Simulation summary

- Mo3N (molybdenum nitride) (P-6m2, no. 187): r²SCAN density 9.602 g/cm³, mean distance to the nearest neighbour 2.330 Å, lattice constant a 2.842 Å, lattice constant c 7.462 Å, mean distance from the Mo site to its first shell of neighbours 2.616 Å
- AuIn2 (I4/mcm): r2SCAN+SOC density of states within about 0.2 eV of the Fermi level 0.343 states/eV per atom